Simulation summary

GGA-PBE gives CeNaP₂Se₆ (P2₁/c) a net moment of 0.05 μB/atom.